DFT results

crystal; symmetry; theory; result
AlZn5Mg6; Cmmm; r²SCAN; "n(Zn 3d) per atom summed over filled states 10; occupied Zn 3d band centre relative to EF -7.70 eV; n(Al 3p) per atom summed over filled states 3.6; occupied Al 3p band centre relative to EF -3.00 eV"
GaCoTeO6; C2/c; r2SCAN+U; "n(Te 5s) per atom summed over filled states 0.7; occupied Te 5s band centre relative to the VBM -9.60 eV; n(Te 5p) per atom summed over filled states 1.2; occupied Te 5p band centre relative to the VBM -5.37 eV; n(O 2p) per atom summed over filled states 5.0; occupied O 2p band centre relative to the VBM -2.66 eV"
Cr4CdAgSe8; F-43m; r²SCAN; "n(Se 4p) per atom summed over filled states 4.7; occupied Se 4p band centre relative to EF -2.73 eV"
AlNiCu2; P4/mmm; r²SCAN; "n(Cu 3d) per atom summed over filled states 9.7; occupied Cu 3d band centre relative to EF -3.61 eV; n(Ni 3d) per atom summed over filled states 9.0; occupied Ni 3d band centre relative to EF -2.02 eV; n(Al 3p) per atom summed over filled states 2.6; occupied Al 3p band centre relative to EF -4.45 eV"
ScHfZr2N; P4/mmm; r²SCAN; "n(Sc 3d) per atom summed over filled states 1.7; occupied Sc 3d band centre relative to EF -1.00 eV; n(Hf 5d) per atom summed over filled states 2.8; occupied Hf 5d band centre relative to EF -1.84 eV; n(Zr 4d) per atom summed over filled states 3.0; occupied Zr 4d band centre relative to EF -1.60 eV"
Sr8P5Br; I-4; r2SCAN+rVV10; "n(P 3p) per atom summed over filled states 5.0; occupied P 3p band centre relative to the VBM -1.02 eV; n(Br 4p) per atom summed over filled states 5.7; occupied Br 4p band centre relative to the VBM -5.19 eV"
Ir4La2GeP3; P-4m2; r²SCAN; "n(Ge 4s) per atom summed over filled states 1.3; occupied Ge 4s band centre relative to EF -9.44 eV; n(Ge 4p) per atom summed over filled states 2.7; occupied Ge 4p band centre relative to EF -4.15 eV; n(P 3p) per atom summed over filled states 3.4; occupied P 3p band centre relative to EF -5.19 eV"
SnInAg; Ima2; r²SCAN; "n(Sn 5s) per atom summed over filled states 1.6; occupied Sn 5s band centre relative to EF -6.80 eV; n(Sn 5p) per atom summed over filled states 2.5; occupied Sn 5p band centre relative to EF -3.16 eV"
Pb3Zn3V2TeO14; P321; r²SCAN; "n(O 2p) per atom summed over filled states 5.0; occupied O 2p band centre relative to the VBM -2.28 eV"
TiMg; Pmmn; r²SCAN; "n(Ti 3d) per atom summed over filled states 3.0; occupied Ti 3d band centre relative to EF -1.14 eV"
Pd2TiGe; I4/mmm; r²SCAN; "n(Ge 4p) per atom summed over filled states 3.1; occupied Ge 4p band centre relative to EF -3.83 eV"
Sn2In2Sr3; C2/m; r²SCAN; "n(Sn 5p) per atom summed over filled states 3.5; occupied Sn 5p band centre relative to EF -1.76 eV"
Ga5Pd2La4; P2/m; r²SCAN; "n(La 5d) per atom summed over filled states 2.1; occupied La 5d band centre relative to EF -2.20 eV; n(La 4f) per atom summed over filled states 0.2; occupied La 4f band centre relative to EF -1.52 eV; n(Pd 4d) per atom summed over filled states 9.2; occupied Pd 4d band centre relative to EF -3.43 eV"
CsTlO2; R-3m; r²SCAN; "n(O 2p) per atom summed over filled states 5.0; occupied O 2p band centre relative to the VBM -1.32 eV"
AuNaGeTe3; P21/m; r2SCAN+rVV10; "n(Au 5d) per atom summed over filled states 9.5; occupied Au 5d band centre relative to EF -5.11 eV; n(Ge 4s) per atom summed over filled states 1.7; occupied Ge 4s band centre relative to EF -7.85 eV; n(Ge 4p) per atom summed over filled states 2.3; n(Te 5s) per atom summed over filled states 1.8"
SnPt6Ba2B; R-3m; r²SCAN; "n(Ba 5p) per atom summed over filled states 6.0; occupied Ba 5p band centre relative to EF -13.14 eV; n(Pt 5d) per atom summed over filled states 9.1; occupied Pt 5d band centre relative to EF -3.10 eV; n(Sn 5s) per atom summed over filled states 1.4; occupied Sn 5s band centre relative to EF -8.31 eV"
Ca3Tm2UN6; C2/m; r²SCAN; "n(N 2p) per atom summed over filled states 4.3; occupied N 2p band centre relative to the VBM -1.33 eV"
In2RhRu; P4/mmm; r²SCAN; "n(Ru 4d) per atom summed over filled states 7.6; occupied Ru 4d band centre relative to EF -1.64 eV; n(Rh 4d) per atom summed over filled states 8.5; occupied Rh 4d band centre relative to EF -2.17 eV; n(In 5s) per atom summed over filled states 0.9; occupied In 5s band centre relative to EF -6.54 eV"
Rh5Y3Si2; P4/mbm; r²SCAN; "n(Y 4d) per atom summed over filled states 2.0; occupied Y 4d band centre relative to EF -2.60 eV; n(Rh 4d) per atom summed over filled states 8.4; occupied Rh 4d band centre relative to EF -2.90 eV; n(Si 3p) per atom summed over filled states 2.7; occupied Si 3p band centre relative to EF -4.47 eV"
beta-gallium(III) nitride; -; r²SCAN; "n(Ga 4s) per atom summed over filled states 0.7; occupied Ga 4s band centre relative to the VBM -7.26 eV; n(Ga 4p) per atom summed over filled states 1.0; occupied Ga 4p band centre relative to the VBM -3.33 eV; n(N 2p) per atom summed over filled states 4.2; occupied N 2p band centre relative to the VBM -2.84 eV"
PdCu2Zn4; I4/mmm; r²SCAN; "n(Pd 4d) per atom summed over filled states 9.6; occupied Pd 4d band centre relative to EF -3.73 eV; n(Cu 3d) per atom summed over filled states 9.8; occupied Cu 3d band centre relative to EF -3.48 eV; n(Zn 3d) per atom summed over filled states 10; occupied Zn 3d band centre relative to EF -7.66 eV"
CoGeTeO6; P-31c; r2SCAN+U; "n(Co 3d) per atom summed over filled states 7.1; occupied Co 3d band centre relative to the VBM -2.18 eV; n(Ge 4s) per atom summed over filled states 0.6; occupied Ge 4s band centre relative to the VBM -7.97 eV; n(Ge 4p) per atom summed over filled states 0.9; occupied Ge 4p band centre relative to the VBM -4.96 eV"
GaAgBa2; P21/m; r²SCAN; "n(Ba 5p) per atom summed over filled states 6.0; occupied Ba 5p band centre relative to EF -14.34 eV; n(Ag 4d) per atom summed over filled states 9.8; occupied Ag 4d band centre relative to EF -5.02 eV; n(Ga 4s) per atom summed over filled states 1.6; occupied Ga 4s band centre relative to EF -5.78 eV"
In6Ag4Ca; I-42m; r²SCAN; "n(Ag 4d) per atom summed over filled states 9.7; occupied Ag 4d band centre relative to EF -5.75 eV; n(In 5s) per atom summed over filled states 1.4; occupied In 5s band centre relative to EF -5.51 eV; n(In 5p) per atom summed over filled states 2.2; occupied In 5p band centre relative to EF -2.94 eV"
Sn3GaPd4La2; P-4m2; r²SCAN; "n(Ga 4s) per atom summed over filled states 1.2; occupied Ga 4s band centre relative to EF -6.29 eV; n(Ga 4p) per atom summed over filled states 2.1; occupied Ga 4p band centre relative to EF -2.65 eV; n(Sn 5s) per atom summed over filled states 1.3; occupied Sn 5s band centre relative to EF -7.72 eV"
Sr2Pd6Si; R-3m; r²SCAN; "n(Pd 4d) per atom summed over filled states 9.5; occupied Pd 4d band centre relative to EF -2.80 eV; n(Si 3p) per atom summed over filled states 2.9; occupied Si 3p band centre relative to EF -3.77 eV"
MoW3Te2Se2S4; P3m1; r2SCAN+rVV10; "n(Te 5p) per atom summed over filled states 4.1; occupied Te 5p band centre relative to EF -3.65 eV; n(Se 4p) per atom summed over filled states 4.2; occupied Se 4p band centre relative to EF -4.17 eV; n(S 3p) per atom summed over filled states 4.3; occupied S 3p band centre relative to EF -4.64 eV"
TaYb3O6; C2/m; r²SCAN; "n(Yb 5d) per atom summed over filled states 0.9; occupied Yb 5d band centre relative to EF -5.97 eV; n(Yb 4f) per atom summed over filled states 13.6; occupied Yb 4f band centre relative to EF -0.70 eV; n(Ta 5d) per atom summed over filled states 2.4; occupied Ta 5d band centre relative to EF -6.99 eV"
ScGaTeO6; P-31c; r²SCAN; "n(Te 5s) per atom summed over filled states 0.7; occupied Te 5s band centre relative to the VBM -9.05 eV; n(Te 5p) per atom summed over filled states 1.2; occupied Te 5p band centre relative to the VBM -5.09 eV; n(O 2p) per atom summed over filled states 5.0; occupied O 2p band centre relative to the VBM -2.25 eV"
Ba6Ge5N2; Pmmn; r²SCAN; "n(N 2p) per atom summed over filled states 4.5; occupied N 2p band centre relative to EF -2.57 eV"
calcium indate; Fd-3m; r²SCAN; "n(In 5s) per atom summed over filled states 0.6; occupied In 5s band centre relative to the VBM -4.12 eV; n(In 5p) per atom summed over filled states 0.7; occupied In 5p band centre relative to the VBM -2.41 eV; n(O 2p) per atom summed over filled states 5.1; occupied O 2p band centre relative to the VBM -1.51 eV"
C6H10Br4FeN2; P21/m; r2SCAN+rVV10; "n(C 2p) per atom summed over filled states 2.6; occupied C 2p band centre relative to the VBM -6.62 eV; n(Br 4p) per atom summed over filled states 5.5; occupied Br 4p band centre relative to the VBM -3.02 eV"